Calculated properties

ordered Al0.625In0.375P0.75As0.25 (C2) / PBE / average distance d_avg from In to the 4 nearest atoms: 2.572 Å / average distance d_avg from Al to the 4 nearest atoms: 2.426 Å
ordered Ga0.5Al0.25In0.25As0.75Sb0.25 (Pmm2) / PBEsol / average distance d_avg from In to the 4 nearest atoms: 2.689 Å